Calculated properties

* diffusion of the pair of substitutional Cl and a vacancy on Co sites along the coincidence interface of Si-terminated CoSi2(111) with Si-terminated 3C-SiC(111), matched at 9:13 surface cells, rotated by 13.9°, SiC strained by 1.5% and 1.5%: RPBE (remark: the same calculation in r2SCAN missed its lab check; an idealized interface) defect segregation energy with respect to bulk CoSi₂ (negative = bound) -2.28 eV
* hydroxylated α-Al2O3(0001), with 15.3 bridging OH per nm², band of the antisymmetric Ru-C stretch of CH bonded to two C and Ru (2 modes per cell) at the reacting site after the step O-H* + RuCp2 → O-Ru(C5H5)* + CpH, 1.4 nm² cell: PBEsol (remark: the product may have lower forms) mean length of the bonds involved in the stretch 2.095 angstrom
* cubic gallium arsenide, complex of an oxygen-on-arsenic substitution and a silicon-on-gallium substitution, charge -1, spin 1/2, about Cs symmetry, nucleus: Si with 1 O at 1.60 Å and 3 As at 2.37 to 2.50 Å, part of the defect, 3.8 Å from the atom with the most spin: r2SCAN on HSE06 geometries (remark: this charge is never the stable one; rough, as it's sensitive to the k-mesh; the isotropic part lacks core polarization) ²⁹Si isotropic hyperfine coupling constant 0.24 MHz, anisotropic ²⁹Si hyperfine constant b (A∥ = a + 2b) 0.12 MHz
* HfSiO4 (I41/amd), Sb on Hf's site, charge 0, spin 1/2, about D2d symmetry, nucleus: Hf with 8 O at 2.11 to 2.27 Å, 3.63 Å from the atom with the most spin, mean of 4 alike: DD-PBE0 on HSE06 geometries (remark: this charge is never the stable one; the isotropic part lacks core polarization) ¹⁷⁷Hf isotropic hyperfine parameter a_iso -2.98 MHz, axial part (A∥ − A_iso)/2 of the ¹⁷⁷Hf hyperfine tensor -0.11 MHz
* bare Pt(111), ordered monolayer of the carboxylic acid C8H8O2 (R-COOH → RCOO* + ½ H2, R = benzyl), 3.75 molecules per nm², 1 per cell: rev-vdW-DF2 (remark: this kind of calculation missed its lab check; such changes were mostly too negative) work function change upon coating -1.68 eV
* Al₄Sb₃As (P4̄3m), titanium-on-aluminum substitution, an ordered alloy: G₀W₀@r2SCAN + r2SCAN+rVV10 relaxation energies (remark: spin-orbit coupling matters here, and is left out; less sure for a partly filled d or f shell; not converged with the cell's size; not checked against measurements) (+/0) charge transition level above the VBM 0.80 eV
* rhombohedral LaAlO3 (R-3c), Rh on La's site: DD-RSH-CAM (remark: a charge may not be stable; the carriers may be the host's own) maximum stable charge state 4 e
* wurtzite gallium nitride (P6₃mc), complex of a boron-on-gallium substitution and the gallium vacancy, charge -2, C1 symmetry, local vibrational mode: the highest of 5 found about its light atoms: r²SCAN (remark: the defect has a further local mode, which wasn't calculated) proportion of the vibrational mode's kinetic energy localised on the boron of the defect 0.48, fractional contribution to the kinetic energy of the mode from one nitrogen atom located 1.59 Å from the defect boron 0.18, fractional contribution to the kinetic energy of the mode from one nitrogen atom located 1.66 Å from the defect boron 0.06, fractional contribution to the kinetic energy of the mode from one nitrogen atom located 1.67 Å from the defect boron 0.05, fractional contribution to the kinetic energy of the mode from one nitrogen atom located 1.65 Å from the defect boron 0.04, inclination to the c axis of the motion of the boron atom in the defect 67 deg
* bare InP(110), surface In atom (bonded to 3 P, and to Cl of the adsorbate; 0.3 Å below the adsorbate-free surface's top heavy atom) beside reacted SiCl4 (split into Cl3Si (on P) and Cl (on In)), coverage 0.68 per nm²: r2SCAN ΔSCF on r2SCAN+rVV10 geometries (remark: its lab check passed, but had no case like this; its calibration, in a metal, may not carry over; other products may be lower) EB(In 3d5/2) (adsorbate-free surface E_vac = 0, calibrated to one experimental line) 449.30 eV
* reaction Ru(C6H6)(chd)(g) + 17/2 CH3OH(g) → Ru(s) + 17/2 CO(g) + 12 CH4(g), chd: 1,3-cyclohexadiene: ωB97M-V with measured sublimation enthalpies (remark: this method missed its lab check) enthalpy of reaction at 298 K -4.23 eV
* a single Cu adatom at a close-packed step of Pd(100): transition-state theory on RPBE with PBEsol's prefactor (remark: the same calculation in r2SCAN+rVV10 missed its lab check on barriers; the slab's magnetism may be an artefact) adatom jump rate per path on the terrace at 25 °C 190 s⁻¹, adatom jump rate per path on the terrace at 100 °C 22000 s⁻¹, adatom jump rate per path on the terrace at 250 °C 5.1e+06 s⁻¹, adatom jump rate per path on the terrace at 400 °C 1e+08 s⁻¹
* Si(100)(2×1) with 0.5 ML OH and 0.5 ML H paired on each dimer, with OH confined to one side of the row, surface O atom (bonded to Si, and to Si of the adsorbate; level with the adsorbate-free surface's top heavy atom; one of 2 alike) beside the adsorbed product of the step O-H* + O-Si(SiCl3)Cl2* → (O)2Si(SiCl3)Cl* + HCl (earlier: Si2Cl6 binds at O-H and loses Cl as HCl; SiCl3 = trichlorosilyl), coverage 0.85 per nm²: PBEsol ΔSCF on r2SCAN+rVV10 geometries (remark: its lab check passed, but had no case like this; the surface is metastable, as it has a lower form; the product may have lower forms) EB(O 1s) (adsorbate-free surface E_vac = 0, calibrated to one experimental line) 536.15 eV
* free-standing Hf₀.₅Zr₀.₅O₂ slab (parent phase: polar orthorhombic Pca21, orientation: (001), cation layers: 6), polar axis c, Hf and Zr in alternate planes, with 1 × (O replaced by N on the positive face and O replaced by F on the negative face) per 26 Å² cell: r2SCAN+rVV10 (remark: not checked against measurements; rough, as the bare film leaves this phase) energy change from the bare film (per pair of charges put on the faces, taking up HF and NH3 and giving off H2O, negative if favorable) 2.520 eV
* gas-phase formation of GeH(OCH₃)₃ and H₂ from GeH₂(OCH₃)₂ and CH₃OH by protonolysis: ωB97X-D3(BJ) reaction entropy ΔSr (298 K, 1 bar) -38.4 J/(mol K), vibrational zero-point term in ΔrH -17.8 kJ/mol
* alpha-quartz silica, complex of a carbon-on-silicon substitution and a hydrogen interstitial defect, net spin 1 μB at charge 0 and 0 μB at charge -1, in a metastable form at charge 0: HSE06 (remark: one charge is never the lowest (negative U); such energies were too low in their lab check) classical (Franck-Condon) emission energy for radiative electron capture at charge 0 0.24 eV, E_opt (vertical), electron photoionization to the conduction band from charge -1 5.53 eV, vertical emission energy for radiative hole capture at charge state -1 2.30 eV, E_opt (vertical), hole photoionization to the valence band from charge 0 7.58 eV
* c-C(CH₂CH₂)CHCHCHCH/Ir(100): RPBE//rev-vdW-DF2 (remark: the same calculation in rev-vdW-DF2 missed its lab check) formation energy referenced to gas-phase CH₄ and H₂ 6.81 eV
* gas-phase dissociative ionization e⁻ + Sn(NMe2)3 → Sn(NMe2)2 + NMe2⁺ (rearranged) + 2 e⁻: B2GP-PLYP-D3(BJ)//ωB97X-D3(BJ) (remark: not checked against measurements) 0 K thermochemical limit for the reaction 6.51 eV
* polar Pca2₁ phase of HfO₂ with 6.25 cat.% Ba and 12.5 cat.% Nb, stress-free, one quasi-random Hf26Nb4Ba2O64 cell, uniform polarization reversal through the tetragonal structure: LDA (remark: the same calculation in r2SCAN+rVV10 missed its lab check; real films switch at far lower fields) intrinsic coercive field for forward switching, from the steepest slope of the energy path 14.9 MV/cm, intrinsic coercive field for backward switching, from the steepest slope of the energy path 14.7 MV/cm
* nickel monosilicide (Pnma), added P atom, having taken the site of one Si, which it pushed off: RPBE + defect scattering theory (remark: not checked against measurements; less reliable, as a host atom has left its site; another form has nearly the same energy) Δρ0,avg/c in the dilute limit 32.6 μΩ cm per at.%
* Cu(100) (clean surface), ordered monolayer of the phosphonic acid C12H11O3P (R-PO(OH)2 → RPO3H* + ½ H2, R = biphenyl-4-yl): optB88-vdW on rev-vdW-DF2 geometries (remark: not checked against measurements; a small difference, which magnifies errors) differential reaction energy per molecule from 3.94 to 4.51 molecules/nm² (negative = favorable) -1.7 eV
* bilayer of GaSe-type Ga2SSe (S-Ga-Ga-Se from the bottom) on ZrS2 in AbC AbbA stacking, sites lettered from the bottom, anions in capitals, strained to a common lattice: optB86b-vdW (remark: not checked against measurements) electrostatic potential offset between vacuum plateaus (top minus bottom) 293.3 mV, interlayer shear mode frequency in the rigid-layer approximation 19.2 cm^-1, rigid-layer LBM frequency 34.0 cm^-1
* the gas-phase silylation InF3 + SiHCl3 → In(SiCl3)F2 + HF: PBE0-D3(BJ)//ωB97X-D3(BJ) (remark: not checked against measurements) ΔHr(T = 298 K) -14.0 kJ/mol
* InGaAs₂, primary Ga recoil, CuAu-ordered zinc blende structure, bonded to 4 As, 144-atom cell at 0 K, kicked about 3° off [-1-1-1], 68° from pointing at a bonded neighbour, on a line that passes 2.2 Å from the In atom 3.5 Å ahead: r2SCAN molecular dynamics (remark: not checked against measurements) minimum recoil energy to leave any persistent lattice defect 7.24 eV, displacement threshold Td for generating any Frenkel pair 7.24 eV
* gas-phase reaction of the precursor Pt(CH₃)₂(cod) with the co-reactant N₂H₄, giving Pt(CH₃)₂(NH₂)₂(cod) by oxidative addition, cod: 1,5-cyclooctadiene: transition-state theory with Eckart tunneling on ωB97M-V//ωB97X-D3(BJ) (remark: this method missed its lab check on rates; spin-contaminated; may be far slower at low pressure) log10(k∞/cm³ molecule⁻¹ s⁻¹) at 100 °C -52.4, log10(k∞/cm³ molecule⁻¹ s⁻¹) at 200 °C -44.3, log10(k∞/cm³ molecule⁻¹ s⁻¹) at 300 °C -39.0, log10(k∞/cm³ molecule⁻¹ s⁻¹) at 400 °C -35.2